First-principles data

Calculations on Li5CoNi2Si4 [P-3m1] with r2SCAN yield a formation enthalpy of -0.37 eV per atom.
Calculations on MnFePd2 [P4/mmm] with r2SCAN yield a formation enthalpy of -0.25 eV per atom.